Simulation summary

We ran r2SCAN+rVV10 on polar orthorhombic (Pca21) HfO2 with uncompensated vacancies on 1.56% of the O sites ((001) film at 0% biaxial strain, Hf32O63 cell, uniform polarization reversal with oxygen crossing the cation planes, through Pbcm) (remark: this method missed its lab check; real films switch at far lower fields) and found that its intrinsic coercive field from the maximum slope of the switching path, forward is 17.2 MV/cm and its backward intrinsic coercive field (maximum-slope estimate from the switching path) is 17.2 MV/cm.
When wurtzite ZnO with Ca on 25% of the cation sites ((0001) film at -3% biaxial strain, one quasi-random Zn36Ca12O48 cell, uniform polarization reversal through the layered hexagonal structure) is calculated with r2SCAN+rVV10 (remark: this method missed its lab check; real films switch at far lower fields), the intrinsic coercive field from the maximum slope of the switching path, forward is 32.4 MV/cm and the backward intrinsic coercive field (maximum-slope estimate from the switching path) is 33.5 MV/cm.
We ran r2SCAN on vacancy-compensated La-doped Pca2₁ ZrO2, La on 6.25% of cation sites and vacancies on 1.56% of O sites (biaxially strained (-1%) (111) film, single Zr30La2O63 SQS, coherent polarization reversal, O-crossing path through Pbcm (cation planes traversed)) (remark: the same calculation in r2SCAN+rVV10 missed its lab check; real films switch at far lower fields) and found that its intrinsic coercive field from the maximum slope of the switching path, forward is 14.5 MV/cm and its backward intrinsic coercive field (maximum-slope estimate from the switching path) is 13.9 MV/cm.
When polar orthorhombic ZrO2 (Pca2₁) with C on 1.56% of anion sites, charge-compensated by vacancies on 1.56% of O sites (zero stress, Zr32CO62 supercell, homogeneous switching with the polar and spacer layers exchanging roles) is calculated with r2SCAN+rVV10 (remark: this method missed its lab check; real films switch at far lower fields), the intrinsic coercive field from the maximum slope of the switching path, forward is 6.4 MV/cm and the backward intrinsic coercive field (maximum-slope estimate from the switching path) is 5.3 MV/cm.
We ran r2SCAN on vacancy-compensated Mg-doped Pca2₁ Hf0.25Zr0.75O2, Mg on 3.12% of cation sites and vacancies on 1.56% of O sites (at zero stress, one Zr24Hf7MgO63 SQS realization, spatially uniform switching, roles of polar and spacer layers exchanged) (remark: the same calculation in r2SCAN+rVV10 missed its lab check; real films switch at far lower fields) and found that its intrinsic coercive field from the maximum slope of the switching path, forward is 10.1 MV/cm and its backward intrinsic coercive field (maximum-slope estimate from the switching path) is 8.4 MV/cm.
When ferroelectric orthorhombic Hf0.5Zr0.5O2 (space group Pca21) with 1.56% of the anion sites occupied by N and 1.56% by F (unstressed, one Hf16Zr16O62NF SQS, uniform polarization inversion, polar → tetragonal → reversed polar) is calculated with PBEsol (remark: the same calculation in r2SCAN+rVV10 missed its lab check; real films switch at far lower fields), the intrinsic coercive field from the maximum slope of the switching path, forward is 14.5 MV/cm and the backward intrinsic coercive field (maximum-slope estimate from the switching path) is 13.8 MV/cm.
We ran r2SCAN+rVV10 on polar orthorhombic (Pca21) ZrO2 with Sc on 9.38% of the cation sites and V on 9.38% of the cation sites (stress-free, one quasi-random Zr26Sc3V3O64 cell, uniform polarization reversal through the tetragonal structure) (remark: this method missed its lab check; real films switch at far lower fields) and found that its intrinsic coercive field from the maximum slope of the switching path, forward is 5.6 MV/cm and its backward intrinsic coercive field (maximum-slope estimate from the switching path) is 10.1 MV/cm.
We ran LDA on vacancy-compensated Tb-doped Pca2₁ ZrO2, Tb on 6.25% of cation sites and vacancies on 1.56% of O sites (at zero stress, one Zr30Tb2O63 SQS realization, spatially uniform switching, roles of polar and spacer layers exchanged) (remark: the same calculation in r2SCAN+rVV10 missed its lab check; real films switch at far lower fields) and found that its intrinsic coercive field from the maximum slope of the switching path, forward is 8.3 MV/cm and its backward intrinsic coercive field (maximum-slope estimate from the switching path) is 7.0 MV/cm.
When wurtzite Al0.67Sc0.33N with Zn on 2.08% of the cation sites and O on 2.08% of the anion sites (stress-free, one quasi-random Al31Sc16ZnN47O cell, uniform polarization reversal through the layered hexagonal structure) is calculated with r2SCAN+rVV10 (remark: this method missed its lab check; real films switch at far lower fields), the intrinsic coercive field from the maximum slope of the switching path, forward is 11.7 MV/cm and the backward intrinsic coercive field (maximum-slope estimate from the switching path) is 11.3 MV/cm.
We ran r2SCAN on wurtzite-type AlN with calcium substituted on 8.33% and hafnium on 8.33% of the cation sites (ε = -1% (biaxial), (0001) film, Al40Ca4Hf4N48 SQS supercell, collective wurtzite-to-wurtzite inversion via the layered-hexagonal geometry) (remark: the same calculation in r2SCAN+rVV10 missed its lab check; real films switch at far lower fields) and found that its intrinsic coercive field from the maximum slope of the switching path, forward is 35.8 MV/cm and its backward intrinsic coercive field (maximum-slope estimate from the switching path) is 34.4 MV/cm.
When Hf0.5Zr0.5O2:(Y,Ta) in the polar Pca2₁ phase, on 6.25% and 6.25% of cation sites respectively (-2% biaxially strained (001) film, disorder represented by a single Hf14Zr14Y2Ta2O64 SQS, concerted polarization flip along the tetragonal pathway) is calculated with LDA (remark: the same calculation in r2SCAN+rVV10 missed its lab check; real films switch at far lower fields), the intrinsic coercive field from the maximum slope of the switching path, forward is 12.2 MV/cm and the backward intrinsic coercive field (maximum-slope estimate from the switching path) is 12.4 MV/cm.
We ran r2SCAN on polar orthorhombic (Pca21) HfO2 with Nd on 6.25% of the cation sites and compensating vacancies on 1.56% of the O sites ((111) film at +2% biaxial strain, one quasi-random Hf30Nd2O63 cell, uniform polarization reversal with oxygen crossing the cation planes, through Pbcm) (remark: the same calculation in r2SCAN+rVV10 missed its lab check; real films switch at far lower fields) and found that its intrinsic coercive field from the maximum slope of the switching path, forward is 19.5 MV/cm and its backward intrinsic coercive field (maximum-slope estimate from the switching path) is 18.6 MV/cm.